{"compound": "near-interface regular Al–O bond, a-Al2O3 on a-InGaZn4O7", "system": "1.3 Å into the amorphous Al2O3 from interface 2, total charge 0, reaction: among the atoms of Al-O + HF, a step that breaks Ga-O, In-O, Zn-F, Zn-O, O-Al, O-H, Al-O and Al-O and forms In-O, Zn-O, O-Al, O-H, O-Al, Al-O, Al-F and Al-F", "method": "DFT-HSE06", "remark": "one path at one site in one model; a more direct path may be much lower; more than one step, with one saddle converged; not checked against measurements", "forward barrier height [eV]": 1.68, "reverse barrier [eV]": 1.28}
{"compound": "P segregant at the Ta-terminated Cu(111)/WC-type TaN(0001) coincidence interface", "system": "substituting for Cu 1.1 Å from the interface plane, one solute atom per 0.66 nm², matched at 4:3 surface cells, rotated by 30°, TaN strained by -0.6% and -0.6%", "method": "DFT-r2SCAN", "remark": "not checked against measurements; an idealized interface, with no sites tried inside the TaN", "energy change on moving the solute from a substitutional site in bulk Cu to the segregation site [eV]": -0.81}
{"compound": "gas-phase dissociative electron attachment e⁻ + SeMeCl → SeMe + Cl⁻", "method": "CCSD(T)//ωB97X-D3(BJ)", "remark": "not checked against measurements", "thermochemical reaction threshold ΔE(0 K) [eV]": -0.94}
{"compound": "clean TiN(100)", "system": "reaction HfCp2Me2 → Hf(C5H5)2Me* + Me* (HfCp2Me2 = bis(cyclopentadienyl)dimethylhafnium), 1.16 nm² cell", "method": "rev-vdW-DF2//r2SCAN+rVV10", "remark": "not checked against measurements", "reaction energy from the separated reactants to the adsorbed products [eV]": 0.01}
{"compound": "amorphous multicomponent oxide with In, Ga and Zn cations in a mole ratio of 2:2:1", "system": "In atom (bonded to 6 O at 2.13 to 2.59 Å), defect-free, quenched sample 8", "method": "r2SCAN with semicore states", "remark": "such values missed their lab check, which had only other elements; a learned potential made the glass", "nuclear quadrupole interaction constant C_Q(¹¹⁵In) [MHz]": 200}
{"compound": "the reaction Ru(C2H5)Cp(CO)2* + O* → Ru(cyclo[CCHCHCHCH])(C2H5)(CO)2* + OH* on Ru(0001)", "method": "harmonic transition-state theory on RPBE//rev-vdW-DF2", "common logarithm of the rate constant of the forward reaction in s⁻¹ per site, at 200 °C and unit coverages": -0.4, "common logarithm of the rate constant of the forward reaction in s⁻¹ per site, at 300 °C and unit coverages": 2.0, "common logarithm of the rate constant of the forward reaction in s⁻¹ per site, at 400 °C and unit coverages": 3.6}
{"compound": "acetic acid adsorbed on AlN(0001), with NH2 on three in four of the top Al atoms and NH3 on the rest", "system": "coverage 1.00 per nm², intact", "method": "rev-vdW-DF2//r2SCAN+rVV10", "remark": "not checked against measurements; the slab has an unscreened polarization field; at best metastable, as a reacted form is lower in r2SCAN+rVV10", "adsorption energy, negative when adsorption is favourable [eV]": -0.55}
{"compound": "N substituting for O near the a-Al2O3/a-InGaZnO4 interface", "system": "2.7 Å into the amorphous InGaZnO4 from interface 2", "method": "DFT-r2SCAN", "remark": "one site in one model; the glass itself may hold the carrier; includes a wider rearrangement of the stack; the same calculation in HSE06 missed its lab check", "E_t − E_v (+2/-1), a-InGaZnO4 [eV]": 1.09}
{"compound": "oxygen vacancy (V_O) in amorphous indium gallium zinc oxide with In:Ga:Zn = 1:1:2", "system": "162-atom sample no. 3", "method": "DFT-r2SCAN", "remark": "a learned potential made the glass; not checked against measurements", "⟨E⟩ over all locally relaxed O sites minus E of the most stable configuration found, charge state +2 [eV]": 1.69, "standard deviation of the energy among all O sites at charge state +2 after local relaxation only [eV]": 0.65}
{"compound": "silver atom in place of aluminum at the Σ5 [001](210) symmetric tilt grain boundary in L12 Al3Sc", "system": "one solute atom per 1.12 nm²", "method": "DFT-PBEsol", "remark": "not checked against measurements", "Rice-Wang change in work of separation per solute atom, solute left in its as-cleaved position (negative if embrittling) [eV]": 0.75}
{"compound": "gaseous AlH3(NH2Me)", "method": "PBE0-D3(BJ)", "magnitude of the dipole moment [D]": 5.40, "E(HOMO) [eV]": -7.39, "calculated E_gap (HOMO-LUMO) [eV]": 6.64, "zero-point energy (ZPE) [kJ/mol]": 230.8, "S° at T = 298 K [J/(mol K)]": 309, "harmonic wavenumber of the most intense infrared absorption [cm-1]": 1830}
{"compound": "isolated neutral Sn–Pt atom pair", "system": "lowest electronic state found, relative to the separate atoms", "method": "scalar-relativistic ωB97M-V", "remark": "not checked against measurements", "pair interaction energy at an interatomic distance of 0.4 Å [eV]": 8484.7, "pair interaction energy at an interatomic distance of 0.45 Å [eV]": 5904.8, "pair interaction energy at an interatomic distance of 0.5 Å [eV]": 4248.4, "pair interaction energy at an interatomic distance of 0.6 Å [eV]": 2358.2, "pair interaction energy at an interatomic distance of 0.7 Å [eV]": 1357.5, "pair interaction energy at an interatomic distance of 0.8 Å [eV]": 802.6}
{"compound": "HBr adsorbed on bare GaAs(110)", "system": "coverage 0.74 per nm², intact", "method": "RPBE-D3//r2SCAN+rVV10", "remark": "the same calculation in r2SCAN+rVV10 missed its lab check; at best metastable, as a reacted form is lower in r2SCAN+rVV10", "adsorption energy, negative when adsorption is favourable [eV]": -0.30}
{"compound": "the gas-phase dissociative ionization e⁻ + TaH2F3 → TaH2F2⁺ + F + 2 e⁻", "method": "B2GP-PLYP-D3(BJ)//ωB97X-D3(BJ)", "remark": "not checked against measurements", "thermochemical reaction threshold ΔE(0 K) [eV]": 13.82}
{"compound": "the gas-phase dissociation AlMe2(nBu)⁻ → AlMe(nBu)⁻ + CH3", "method": "ωB97M-V//ωB97X-D3(BJ)", "remark": "not checked against measurements; the ion is at best metastable", "reaction energy for dissociation at 0 K [eV]": 2.51}
{"compound": "one Au atom on free-standing graphene with a single C vacancy", "method": "RPBE on r2SCAN+rVV10 geometries", "remark": "the same calculation in r2SCAN+rVV10 missed its lab check", "E_b at the lowest-energy site, relative to the free atom (positive = bound) [eV]": 1.68, "E_TS − E_free atom for penetration through the sheet [eV]": 1.04, "energy change from an adatom on the pristine sheet to the most stable site [eV]": -1.89, "ΔE_TS for passing through the sheet (ref. adatom on pristine sheet) [eV]": 0.83}